Calculated properties

When a (10-10)-oriented surface of Ca3ZnAl3Ge2 [P-62m, hexagonal] (18.1 Å thick film) is calculated with DFT-HSE06 (remark: doubtful: it includes the strain energy of another functional's geometry), the surface energy σ is 0.92 J m⁻².